First-principles data

We ran DFT-r2SCAN on YTaO8Te2 (space group Cmce) and found that its stiffness matrix element C44 is 50.5 GPa, its stiffness matrix element C55 is 44.1 GPa and its stiffness matrix element C66 is 31.1 GPa.
We ran DFT-r2SCAN on CrSrN3 (space group P2_1/m) and found that its V_zz(Sr) is 2.35 ×10²¹ V/m², its η of the EFG at Sr is 0.55, its unsigned quadrupole coupling constant (QCC) of Sr is 17.4 MHz, its highest nuclear quadrupole resonance frequency of strontium is 2.82 MHz, its V_zz(Cr) is -0.42 ×10²¹ V/m² and its η of the EFG at Cr is 0.63.
We ran DFT-r2SCAN on InRu4Sb12 (space group Im-3) and found that its mean atomic volume is 24.1 Å³/atom.
We ran r2SCAN+U shifted to the HSE06 gap on CoO2H (cobalt(III) oxyhydroxide) (space group R-3m) and found that its index of refraction at 589 nm for light polarized perpendicular to the c-axis is 2.29 and its refractive index n_c at 589 nm is 2.25.